Calculations on the hexagonal Ti2InN (0001)/fcc Cu (111) interface, lattice match 2 with r2SCAN+rVV10 yield an interface separation energy of 4.39 J/m², a minimum atom–atom distance between film and substrate of 2.47 Å and a work function of Ti2InN minus that of Cu of -0.0333 eV.
Calculations on the rhombohedral InF3 (10-14)/zinc-blende ZnTe (110) interface with r2SCAN+rVV10 yield an interface separation energy of 0.797 J/m², a minimum atom–atom distance between film and substrate of 2.01 Å and an interface dipole Δ of 1.21 eV.
Calculations on an Au (001)/YTaO4 (−111) stack with r2SCAN+rVV10 (remark: this method failed a lab check: a work of adhesion's change between two substrates) yield a work of interfacial separation per unit area of 0.680 J/m², a W_ad (capped at 2γ_metal) of 0.675 J/m² and a contact angle θ of 121 degrees.
With r2SCAN+rVV10, we obtain for the tetragonal Nb3Si2 (100)/cubic NbN (100) interface an interface separation energy of 2.90 J/m², a minimum atom–atom distance between film and substrate of 2.13 Å and a work function of Nb3Si2 minus that of NbN of 0.523 eV.
Calculations on the tetragonal Sn (100)/cubic CoSi (110) interface, lattice match 2 with r2SCAN+rVV10 yield an interface separation energy of 1.47 J/m², a minimum atom–atom distance between film and substrate of 2.62 Å and a work function of Sn minus that of CoSi of -1.12 eV.
Calculations on the rock-salt InTe (110)/rhombohedral LaCuO3 (11-20) interface with r2SCAN+rVV10 yield an interface separation energy of 1.63 J/m², a minimum atom–atom distance between film and substrate of 2.05 Å and a work function of InTe minus that of LaCuO3 of -1.55 eV.
With r2SCAN+rVV10, we obtain for the orthorhombic MgGeN2 (100)/trigonal ZrSe2 (0001) interface an interface separation energy of 0.502 J/m², a minimum atom–atom distance between film and substrate of 2.09 Å and an interface dipole Δ of -0.608 eV.
Calculations on the orthorhombic YGe3 (001)/tetragonal Zr2Ni (211) interface with r2SCAN+rVV10 yield an interface separation energy of 3.44 J/m², a minimum atom–atom distance between film and substrate of 2.30 Å and a work function of YGe3 minus that of Zr2Ni of -0.221 eV.